First-principles data

r²SCAN run on orthorhombic Co4MnPt [Cmmm] finished: formation energy from the elements = -0.16 eV/atom
PBEsol run on AgLi2LaBi2 [P-3m1] finished: formation energy from the elements = -0.60 eV/atom
PET-OMat-S (machine-learned potential) run on Cr2PdCu [P4/mmm] finished: formation energy from the elements = 0.22 eV/atom
PET-OMAD-S (machine-learned potential) run on rhombohedral Cl3KMg [R-3] finished: formation energy from the elements = -1.94 eV/atom
WC run on triclinic GaIn8Si [P1] (remark: doubtful: it includes the strain energy of another functional's geometry) finished: formation energy from the elements = 0.09 eV/atom
PBEsol run on trigonal HfO9Sr3Ta2 [P-3m1] finished: formation energy from the elements = -3.09 eV/atom
AM05 run on orthorhombic Hg2MgTe4Zn [Pmm2] finished: formation energy from the elements = -0.36 eV/atom
r²SCAN+D3(BJ) run on Cu2InBTe4 [I-4] (remark: doubtful: it includes the strain energy of another functional's geometry) finished: formation energy from the elements = -0.08 eV/atom
r²SCAN run on tetragonal CrRe4Si3 [I4/mcm] finished: formation energy from the elements = -0.15 eV/atom
MACE-MPA-0 (machine-learned potential) run on triclinic CdMgS2Se4Zn4 [P1] finished: formation energy from the elements = -0.81 eV/atom
MACE-MPA-0 (machine-learned potential) run on orthorhombic AlTa5 [Cmmm] finished: formation energy from the elements = -0.07 eV/atom
PBEsol run on rhombohedral AlNb2Ru4Ti [R-3m] finished: formation energy from the elements = -0.56 eV/atom
MACE-MPA-0 (machine-learned potential) run on orthorhombic FeLa2Sn [Pnma] (remark: doubtful: it relaxed to a cell whose proportions differ from the given one's by over 8%) finished: formation energy from the elements = -0.43 eV/atom
LDA run on cubic CrSe4Zn3 [P-43m], in the ferromagnetic phase (remark: doubtful: it includes the strain energy of another functional's geometry) finished: formation energy from the elements = -0.32 eV/atom
mBEEF run on orthorhombic HgMg2SeTe3Zn [Amm2] (remark: doubtful: it includes the strain energy of another functional's geometry) finished: formation energy from the elements = -0.77 eV/atom
MS2 run on tetragonal Au3Hf2Rh [P4mm] finished: formation energy from the elements = -0.71 eV/atom
optB88-vdW run on rhombohedral PdRuSi4 [R-3m] (remark: doubtful: it includes the strain energy of another functional's geometry) finished: formation energy from the elements = -0.16 eV/atom
MACE-MPA-0 (machine-learned potential) run on cubic AsCoNi [F-43m] finished: formation energy from the elements = -0.19 eV/atom
PBEsol run on orthorhombic Ag3Rh5 [Pmm2] finished: formation energy from the elements = 0.28 eV/atom
PET-OMat-S (machine-learned potential) run on Hf5AlRh4 [P4/mmm] finished: formation energy from the elements = -0.72 eV/atom
PBEsol run on tetragonal NiTi7 [I4/mmm] finished: formation energy from the elements = -0.02 eV/atom
PBEsol run on cubic H6LiNa2V [Fm-3m] finished: formation energy from the elements = -0.13 eV/atom
r²SCAN+D3(BJ) run on C10H18Br2N4Te2Sn [P-1] finished: formation energy from the elements = -0.16 eV/atom
r²SCAN run on rhombohedral Pd6Te [R-3m] finished: formation energy from the elements = -0.14 eV/atom
PET-MAD-S 1.6 (machine-learned potential) run on rhombohedral BIn3P4 [R3m] finished: formation energy from the elements = -0.08 eV/atom
HSE06 run on Mg4Hg3S6Se [R3m] finished: formation energy from the elements = -0.96 eV/atom
TPSS run on Nb3MoAl2B2 [P3m1] finished: formation energy from the elements = -0.39 eV/atom
r²SCAN run on trigonal C5Si4Zr [P3m1] finished: formation energy from the elements = -0.20 eV/atom
HSE06 run on monoclinic Cd3PbS4 [Pm] finished: formation energy from the elements = -0.62 eV/atom
r²SCAN run on RhCo6 [C2/m] (remark: doubtful: it includes the strain energy of another functional's geometry) finished: formation energy from the elements = 0.01 eV/atom
SevenNet-l3i5 (machine-learned potential) run on Ba2ScC4 [I4/mmm] finished: formation energy from the elements = 1.43 eV/atom
HSE06 run on tetragonal Fe2Hf3Ni [I4/mmm] finished: formation energy from the elements = -0.01 eV/atom